DFT results

Q: What does DFT-PBEsol give for ZrAuZn2 (space group P4/mmm)?
A: The density of states within about 0.2 eV of the Fermi level is 0.770 states/eV per atom, the mean Fermi velocity is 4.544 10⁵ m/s, the shear modulus (Hill average) is 41.16 GPa, the Young's modulus (Hill average) is 111.1 GPa, the elastic constant C11 is 158.0 GPa and the elastic constant C12 is 124.9 GPa.

Task: estimate the LDA (VWN) result for Mo3GeSi2 (space group P4/mmm) (at the lattice parameters of Ru3GeSi2).
Answer: density of states within about 0.2 eV of the Fermi level 0.941 states/eV per atom

Q: What does DFT-PBEsol give for Nb3CoAl3Ge2 (space group P-62m)?
A: The density of states within about 0.2 eV of the Fermi level is 0.408 states/eV per atom, the shear modulus (Hill average) is 74.41 GPa, the Young's modulus (Hill average) is 194.8 GPa, the elastic constant C11 is 247.0 GPa, the elastic constant C12 is 134.0 GPa and the elastic constant C13 is 130.6 GPa.

Q: What does r2SCAN+SOC give for cubic Laves phase NaPt2 (remark: doubtful)?
A: The density of states within about 0.2 eV of the Fermi level is 0.429 states/eV per atom.

Q: What does optB88-vdW give for YZrSb (space group P4/nmm)?
A: The density of states within about 0.2 eV of the Fermi level is 0.930 states/eV per atom.

Task: estimate the DFT-r2SCAN result for Sr2CuSi (space group Amm2).
Answer: density of states within about 0.2 eV of the Fermi level 0.555 states/eV per atom, mean Fermi velocity 3.562 10⁵ m/s, Drude plasma energy (mean over directions) 2.882 eV and resistivity times mean free path, ρλ (mean over directions) 24.43 10⁻¹⁶ Ω m²

Task: estimate the DFT-PBEsol result for Pt3Cu (space group I4/mmm) (at the lattice parameters of Co3Cu).
Answer: density of states within about 0.2 eV of the Fermi level 0.773 states/eV per atom and mean Fermi velocity 3.875 10⁵ m/s

Q: What does r2SCAN+D3(BJ)+SOC give for TiPt2S2Se4 (space group P3m1) (at 4 GPa)?
A: The density of states within about 0.2 eV of the Fermi level is 0.226 states/eV per atom.

Task: estimate the SCAN result for LaYAuPd (space group F-43m) (at the lattice parameters of LaYIrPd).
Answer: density of states within about 0.2 eV of the Fermi level 0.658 states/eV per atom and mean Fermi velocity 5.289 10⁵ m/s

Task: estimate the MN12-SX result for TaMoCoPt (space group Pmmm).
Answer: density of states within about 0.2 eV of the Fermi level 0.341 states/eV per atom and mean Fermi velocity 8.626 10⁵ m/s

Task: estimate the r2SCAN+rVV10 result for La2Pt2Al (space group Immm) (at the lattice parameters of La2Ni2Al).
Answer: density of states within about 0.2 eV of the Fermi level 0.604 states/eV per atom

Q: What does DFT-r2SCAN give for LaGa2Si2 (space group P-3m1)?
A: The density of states within about 0.2 eV of the Fermi level is 0.379 states/eV per atom, the Drude plasma energy (mean over directions) is 4.170 eV, the Drude plasma energy (in the basal plane) is 4.805 eV, the Drude plasma energy (along c) is 2.447 eV, the resistivity times mean free path, ρλ (mean over directions) is 18.88 10⁻¹⁶ Ω m² and the resistivity times mean free path, ρλ (in the basal plane) is 15.03 10⁻¹⁶ Ω m².